DFT results

monoclinic Ga₂PAs (Cm) ((010) plane strained biaxially by +1%) was studied in DFT (PBEsol), where its lowest zone-centre optic mode frequency (negative when imaginary) equals 64.66 1/cm.
Within PET-OMat-S (machine-learned potential), PtCoNi2Al4 (Amm2) is found to have a lowest zone-centre optic mode frequency (negative when imaginary) of 98.12 1/cm.
Within SevenNet-l3i5 (machine-learned potential), tetragonal Ni₂Pd₂SbAs (P4mm) is found to have a lowest zone-centre optic mode frequency (negative when imaginary) of 35.17 1/cm.
Hg2Be4SeTe5 (P3m1) was studied in r2SCAN meta-GGA, where its lowest zone-centre optic mode frequency (negative when imaginary) equals 10.61 1/cm.